| compound | symmetry | functional | remark | energy of mixing from VPt3 and VFe3 in the I4/mmm structure [meV/atom] |
|---|---|---|---|---|
| orthorhombic PtFe$_5$V$_2$ | #21 | SCAN+rVV10 | doubtful: it includes the strain energy of another functional's geometry | -48.21 |